{"compound": "cadmium chloride (CdCl₂)", "system": "two-dimensional crystal", "method": "r²SCAN", "electron affinity χ [eV]": 3.70}
{"compound": "MgP₂SnS₆", "system": "two-dimensional crystal", "method": "r²SCAN", "electron affinity χ [eV]": 3.71}
{"compound": "gallium telluride (GaTe)", "system": "two-dimensional crystal, with the lattice vectors of GaSe", "method": "PBE", "electron affinity χ [eV]": 3.69}
{"compound": "CoBr2", "system": "sheet", "method": "HSE06", "electron affinity χ [eV]": 3.86}